Computed values

r2SCAN+rVV10 predicts that the reaction HfCl4 → HfCl3* + Cl* (opening one of the surface's Si-O bonds) on a-SiO₂ with 4.1 F/nm² (1.45 nm² cell) (remark: this method missed its lab check on barriers; one patch of a glass that a learned potential made; the slab has a lower form) has an activation barrier (from the adsorbed state) of 1.14 eV and a transition-state energy (relative to the separated reactants) of 0.52 eV.
rev-vdW-DF2//r2SCAN+rVV10 gives the reaction Si-H* + GeH4 → Si-GeH3* + H2 on Si(100)-2×1:H, with a single H on every dimer atom (1.18 nm² cell) (remark: r2SCAN+rVV10 missed its lab check on barriers; a lower path may exist) an activation barrier (from the adsorbed state) of 2.14 eV and a transition-state energy (relative to the separated reactants) of 1.94 eV.